When the aqueous oxidation of the Ge-Ge bond of Ge(OH)2-Ge on an edge of a ten-atom cage cut from germanium and capped with H, as on a (100) face (a cluster model of germanium) by HO2⁻ (multistep oxidation in 1 M etchant with 3 extra explicit solvent waters) is calculated with r2SCAN-D4/SMD//B3LYP-D4 (remark: this method missed its lab check; ωB97M-V's barriers for Ge and SiGe are far above those from measured etch rates), the Gibbs free energy of activation ΔG‡ at 25 °C for the greatest climb from the reactants or any previously reached minimum is 33.9 kJ mol⁻¹ and the log10 of the per-bond transition state theory rate in s⁻¹ at 25 °C in 1 M etchant is 6.8.

When W–O bond cleavage in WO₂(OH)-OWO₂OH (a cluster model of WO₃) by H₂O₂ in aqueous solution with the reagent's O–O bond left intact (pathway other than the lowest located, new ligand first coordinates at the metal center, 3 additional waters treated explicitly, 1 molar etchant) is calculated with LC-ωPBE-D3(BJ)/SMD//B3LYP-D4 (remark: this method missed its lab check; the metal has fewer neighbors than in many solids, so may react far more easily than its film; the metal may hold too few waters; ωB97M-V's barriers on metals are below measured ones; forms with a further bridge, which can be much lower, were left out), the Gibbs free energy of activation ΔG‡ at 25 °C for the greatest climb from the reactants or any previously reached minimum is 65.3 kJ mol⁻¹.

When the aqueous oxidation of the Si-Si bond of Si(BH3⁻)(SiH3)(OH)-SiH3 (a cluster model of silicon with boron) by H2O2 (3 further explicit waters, etchant at 1 mol/L, a second alternative to the lowest path found, multistep oxidation) is calculated with PBE0-D3(BJ)/SMD//B3LYP-D4 (remark: this method missed its lab check; rough, as a constrained structure stands in for a saddle), the Gibbs free energy of activation ΔG‡ at 25 °C for the greatest climb from the reactants or any previously reached minimum is 119.1 kJ mol⁻¹.

When the Si-O bond cleavage of cluster Si(CH₂OH)(OH)₂-OSiH₃ (modelling a low-k film or a silane monolayer) by aqueous F⁻ (associative pathway, 3 additional explicit waters, etchant concentration 1 mol/L) is calculated with ωB97M-V/C-PCM//B3LYP-D4 (remark: this method missed its lab check), the Gibbs free energy of activation ΔG‡ at 25 °C for the greatest climb from the reactants or any previously reached minimum is 50.4 kJ mol⁻¹ and the log10 of the per-bond transition state theory rate in s⁻¹ at 25 °C in 1 M etchant is 4.0.

We ran ωB97M-V/SMD//B3LYP-D4 on the aqueous oxidation of the SiH₂-Si back bond at an edge site of an H-capped Si10 cluster modelling silicon (100), by peracetic acid with HF (+3 explicit H2O, [etchant] = 1 mol/L, preassociated, alternative to the lowest path, single-step oxidation) (remark: this method missed its lab check) and found that its Gibbs free energy of activation ΔG‡ at 25 °C for the greatest climb from the reactants or any previously reached minimum is 121.1 kJ mol⁻¹.

When the aqueous oxidation of the Ge-Si bond of GeH(SiH3)2-SiH3 (a cluster model of SiGe) by H2O2 with HF (3 further explicit waters, etchant at 1 mol/L, its parts already together, multistep oxidation) is calculated with LC-ωPBE-D3(BJ)/SMD//B3LYP-D4 (remark: this method missed its lab check; ωB97M-V's barriers for Ge and SiGe are far above those from measured etch rates), the Gibbs free energy of activation ΔG‡ at 25 °C for the greatest climb from the reactants or any previously reached minimum is 143.7 kJ mol⁻¹ and the log10(k_Eyring/s⁻¹) per bond at 25 °C with 1 mol/L pre-associated etchant is -12.4.

We ran r2SCAN-D4/SMD//B3LYP-D4 on the F⁻ pathway for Si–O cleavage of the SiO_xN_y model cluster Si(OH)₃-OSi(NH₂)₃ in water (associative pathway, 3 additional explicit waters, etchant concentration 1 mol/L) (remark: this method missed its lab check) and found that its Gibbs free energy of activation ΔG‡ at 25 °C for the greatest climb from the reactants or any previously reached minimum is 49.2 kJ mol⁻¹ and its log10 of the per-bond transition state theory rate in s⁻¹ at 25 °C in 1 M etchant is 4.2.

We ran ωB97M-V/C-PCM//B3LYP-D4 on the Si-O bond-breaking step in wet etching of SiO₂ (modeled by the Si(OH)₂F-OSi(OH)₃ cluster) by liquid water (associative pathway in pure water, 4 extra explicit H2O) (remark: this method missed its lab check) and found that its Gibbs free energy of activation ΔG‡ at 25 °C for the greatest climb from the reactants or any previously reached minimum is 56.9 kJ mol⁻¹ and its per-bond log10 TST rate (rate in s⁻¹) in water alone at T = 25 °C is 2.8.

We ran PBE0-D3(BJ)/SMD//B3LYP-D4 on hydrolysis of the Si–N bond in the silicon nitride cluster model SiF₃-NHSiH₃ by water in aqueous solution (without additional explicit water molecules, etchant 1 mol L⁻¹, associative route other than the lowest path found) (remark: this method missed its lab check; ωB97M-V's Si-N barriers are far below those from measured etch rates) and found that its Gibbs free energy of activation ΔG‡ at 25 °C for the greatest climb from the reactants or any previously reached minimum is 98.2 kJ mol⁻¹.

We ran LC-ωPBE-D3(BJ)/SMD//B3LYP-D4 on aqueous H₂O₂ oxidation, with NH₃ participating, of the Si–Ge bond in a cluster mimicking SiGe (Si(OH)₃-GeH₃) (3 additional explicit water molecules, 1 M preassociated etchant, stepwise oxidation) (remark: this method missed its lab check; ωB97M-V's barriers for Ge and SiGe are far above those from measured etch rates) and found that its Gibbs free energy of activation ΔG‡ at 25 °C for the greatest climb from the reactants or any previously reached minimum is 81.0 kJ mol⁻¹ and its log10(k_Eyring/s⁻¹) per bond at 25 °C with 1 mol/L pre-associated etchant is -1.4.

We ran r2SCAN-D4/SMD//B3LYP-D4 on Si–C bond cleavage in the SiC or SiCO cluster model SiF₃-CH₂CH₂SiH₃ by OH⁻ in aqueous solution (microsolvated by 3 extra waters, 1 mol/L etchant, associative route, not the most favorable path found) (remark: this method missed its lab check; rough, as a constrained structure stands in for a saddle) and found that its Gibbs free energy of activation ΔG‡ at 25 °C for the greatest climb from the reactants or any previously reached minimum is 130.7 kJ mol⁻¹.

When the aqueous cleavage of the Si-N bond of Si(NHSiH3)2F-NHSiH3 (a cluster model of silicon nitride) by acetic acid (3 further explicit waters, etchant at 1 mol/L, associative path) is calculated with PBE0-D3(BJ)/SMD//B3LYP-D4 (remark: this method missed its lab check; ωB97M-V's Si-N barriers are far below those from measured etch rates), the Gibbs free energy of activation ΔG‡ at 25 °C for the greatest climb from the reactants or any previously reached minimum is 54.8 kJ mol⁻¹ and the log10 of the per-bond transition state theory rate in s⁻¹ at 25 °C in 1 M etchant is 3.2.

When the aqueous cleavage of the Zr-O bond of Zr(OH)3-OZr(OH)3 (a cluster model of ZrO2) by water (2 further explicit waters, in pure water, hydrolysis) is calculated with ωB97M-V/C-PCM//B3LYP-D4 (remark: this method missed its lab check; rough, as its top isn't a saddle; the metal has fewer neighbors than in many solids, so may react far more easily than its film; the metal may hold too few waters; ωB97M-V's barriers on metals are below measured ones; forms with a further bridge, which can be much lower, were left out), the Gibbs free energy of activation ΔG‡ at 25 °C for the greatest climb from the reactants or any previously reached minimum is 75.1 kJ mol⁻¹ and the per-bond log10 TST rate (rate in s⁻¹) in water alone at T = 25 °C is -0.4.

When the aqueous etch step in which water breaks the Si-O bond of the Ga-silicate cluster SiF₃-OGa(OH)₂(H₂O) with the aid of H₃PO₄ (associative pathway, 3 additional explicit waters, etchant concentration 1 mol/L) is calculated with ωB97M-V/C-PCM//B3LYP-D4 (remark: this method missed its lab check; the vibrations don't confirm a saddle; the metal has fewer neighbors than in many solids, so may react far more easily than its film; the metal may hold too few waters; forms with a further bridge, which can be much lower, were left out), the activation free energy at 25 °C (largest rise from the reactants or any earlier minimum, on or off the pathway) is 38.2 kJ mol⁻¹ and the log10 of the per-bond transition state theory rate in s⁻¹ at 25 °C in 1 M etchant is 6.1.

We ran ωB97M-V/C-PCM//B3LYP-D4 on the Si-O bond-breaking step in wet etching of SiO₂ (modeled by the Si(OH)₂F-OSiH₃ cluster) by liquid water (associative pathway in pure water, 2 extra explicit H2O) (remark: this method missed its lab check) and found that its Gibbs free energy of activation ΔG‡ at 25 °C for the greatest climb from the reactants or any previously reached minimum is 70.0 kJ mol⁻¹ and its per-bond log10 TST rate (rate in s⁻¹) in water alone at T = 25 °C is 0.5.

When the aqueous cleavage of the Ti-N bond of Ti(NH2)3-NHTi(NH2)3 (a cluster model of a nitrogen-rich nitride of Ti) by HCl (3 further explicit waters, etchant at 1 mol/L, its parts already together, direct path with no adduct) is calculated with ωB97M-V/C-PCM//B3LYP-D4 (remark: this method missed its lab check; the metal has fewer neighbors than in many solids, so may react far more easily than its film; the metal may hold too few waters; ωB97M-V's barriers on metals are below measured ones; forms with a further bridge, which can be much lower, were left out), the Gibbs free energy of activation ΔG‡ at 25 °C for the greatest climb from the reactants or any previously reached minimum is 67.9 kJ mol⁻¹ and the log10(k_Eyring/s⁻¹) per bond at 25 °C with 1 mol/L pre-associated etchant is 0.9.